A7 elemental antimony, -3% biaxial strain in the (10-10) plane, other dimensions held / PBE / elastic strain energy: 16.36 meV/atom / average in-plane normal stress (+ tensile, − compressive): -2.979 GPa
Cd3MgCu2O6 (P31m) / PBEsol / enthalpy of formation: -0.99 eV atom⁻¹
WCo$_3$PtNi$_3$ (P-4m2), -1% uniaxial strain along [110] / PBEsol / D(E) averaged from about 0.2 eV below to about 0.2 eV above E$_F$: 1.074 states/eV per atom / electron spin polarization in an energy window around E$_F$: -42.80 % / maximum local spin moment: 0.905 Bohr magnetons / elastic strain energy: 1.466 meV/atom / uniaxial stress (tension positive): -3.873 GPa
SrBaPb2S6 (I-42m), at 2 GPa / PBEsol / cell parameter a: 6.817 Å / cell length c: 11.46 Å / density: 5.184 g/cm³ / average nearest-neighbor distance: 2.577 Å / shortest Ba nearest-neighbour distance: 3.134 Å / longest Ba bond length in the first coordination shell: 3.409 Å
GaB$_3$SbP$_3$ (R3m) / PBEsol / cell volume per atom: 15.0 Å^3/atom
gallium monophosphide (P6$_3$mc), on the lattice of GaAs / LDA / elastic constant C$_{33}$: 134.6 GPa / elastic constant C$_{44}$: 41.68 GPa / VRH Poisson's ratio: 0.132 / isotropic aggregate V$_P$: 5.517 km s⁻¹ / polycrystalline transverse sound velocity: 3.594 km s⁻¹ / Debye temperature (elastic): 417.4 K; vs experiment: unstrained GaP (F-43m): Poisson's ratio = 0.305 (298 K), longitudinal speed of sound = 6.33 km/s, transverse speed of sound = 3.75 km/s; unstrained GaP (sphalerite, F-43m): Debye temperature = 446 K
In$_3$GaSe$_2$S$_2$ (P3m1), -4.5% biaxial strain in the (0001) plane, other dimensions held / PBE+D3(BJ) / average nearest-neighbor distance: 2.508 Å / shortest Se nearest-neighbour distance: 2.456 Å / longest Se bond length in the first coordination shell: 2.591 Å
WReS$_4$ (P-6m2) / PBE+D3(BJ) / cell volume per atom: 17.2 Å^3/atom